Simulation summary

In5GaN6 (#156) was studied in DFT (LDA) (remark: doubtful: it includes the strain energy of another functional's geometry), where its formation energy from the elements equals -0.26 eV per atom.
Within PET-OMat-S (machine-learned potential), InGa2BAs4 (#8) is found to have an arithmetic mean of the Voigt and Reuss shear moduli of 37.66 GPa, an E_Hill of 94.45 GPa, a Poisson's ratio (Voigt–Reuss–Hill average) of 0.254, a Vickers hardness (empirical model) of 5.687 GPa, an aggregate compressional wave velocity V_P of 4.673 km/s and a polycrystalline transverse sound velocity of 2.684 km/s.
Within PET-OMat-S (machine-learned potential), InGa3P3Sb (#6) is found to have a formation energy from the elements of -0.23 eV per atom.
Within DFT (r2SCAN), RbCd2BO3BrCl (R3) is found to have a V/N of 26.4 Å3/atom.